Simulation summary

Formula  Symmetry  Functional  Remark  Total magnetic moment per atom [μ_B/atom]
NiPt6Ga2  C2/m  DFT (r2SCAN)  -  0.00
AgCuCdInS4  I-4  DFT (r2SCAN)  -  0.00
Ba2ZrSe2S2  I4/mmm  vdW-DF3-opt2  -  0.00
Ti2PSe2  P6_3mc  DFT (r2SCAN)  the magnetic order is undecided  0.03